| formula | case | theory | remark | segregation energy from its most stable site in bulk Cu (negative if bound) [eV] |
|---|---|---|---|---|
| phosphorus diffusion along the CSL heterointerface of Cu(111) and β-phase Si3N4(0001) | domain-matched at 9:1 surface unit cells, 0° twist, Si3N4 carrying strains of -0.3% and -0.3% | RPBE | the same calculation in r2SCAN missed its lab check; an idealized interface | -0.43 |
| C diffusion along the Σ5 (310)[001] symmetric tilt grain boundary in fcc Cu | - | PBEsol | the same calculation in r2SCAN missed its lab check | -0.95 |
| P migration along the coincidence-lattice interface of Cu(111) with Si-terminated 3C-SiC(111) | domain-matched at 13:9 surface unit cells, 13.9° twist, SiC carrying strains of -1.4% and -1.4% | PBEsol | the same calculation in r2SCAN missed its lab check; an idealized interface | -0.78 |
| S diffusion along the coincidence interface of Cu(111) with bcc Ta(110) | commensurate 14:10 supercell, rotated 10.2°, with Ta strained 3.1%/-2.7% | r2SCAN | this method missed its lab check; an idealized interface | -1.47 |